* Pb2CdS3 (0 0 1) (Cmcm, no. 63), d_slab = 5.8 Å: GGA-PBEsol electron affinity 3.33 eV
* MgZnO2 (1 0 0) (P-4m2, no. 115), d_slab = 8.1 Å: HSE electron affinity 2.99 eV
* CaBi2O4 (0 1 0) (Fdd2, no. 43), d_slab = 14.9 Å: HISS+SOC electron affinity 2.89 eV
* BaSrCdAs2 (1 1 0) (Cmc21, no. 36), d_slab = 8.7 Å: r2SCAN+D4 electron affinity 1.89 eV
* Hf3PtSe8 (C2/m), sheet, 1 layer: rVV10 electron affinity 4.92 eV
* InAl3P3Sb (11-20) (R3m, no. 160), d_slab = 4.1 Å: GGA-PBEsol electron affinity 3.77 eV
* K2OsO2Cl4 (I4/mmm), (101) surface, 5.4 Å film: DFT-LDA electron affinity 4.51 eV
* PbTe2 (0 0 1) (Pa-3, no. 205), d_slab = 15.3 Å: r²SCAN electron affinity 3.69 eV